DFT results

* beta-quartz-type AlPO4: LAK conduction-band effective mass 0.53 m₀